Simulation summary

crystal & system & functional & remark & typical distance from V to the nearest V [Å] & typical distance from V to the nearest Si [Å] & typical distance from Si to the nearest Si [Å] \\
\hline
amorphous VSi2 & melt-quenched, begun with parallel moments & DFT-PBEsol & not fully relaxed; a learned potential made the glass & 2.73 & 2.41 & 2.41 \\